Calculated properties

## LiSr₃IrO₆ in R3̄c, no. 167
DFT-PBEsol results
cell volume per atom: 13.4 Å3/atom

## Ga₃TeSe₂ in Cm, no. 8, -3.6% biaxial strain parallel to (001)
MACE-MPA-0+D3(BJ) (machine-learned potential) results
cell volume per atom: 24.7 Å3/atom

## Ni₃Au₅ in P4mm, no. 99
DFT-PBE results
cell volume per atom: 15.3 Å3/atom

## half-Heusler NiZnSb, under uniaxial strain of +1.5% in the [111] direction
DFT-PBEsol results
cell volume per atom: 16.7 Å3/atom

## SnTi3N4Cl4 in Cmm2
vdW-DF-cx results
cell volume per atom: 17.5 Å3/atom

## AgZn₂InSe₄ in I4̄2m, no. 121
SevenNet-0 (machine-learned potential) results
cell volume per atom: 26.3 Å3/atom

## Cd2Nb in Fddd
PET-OMat-S (machine-learned potential) results
cell volume per atom: 22.1 Å3/atom

## SrCaNCl in R3m, no. 160, +1.2% biaxial strain parallel to (0001)
DFT-PBEsol results
cell volume per atom: 20.8 Å3/atom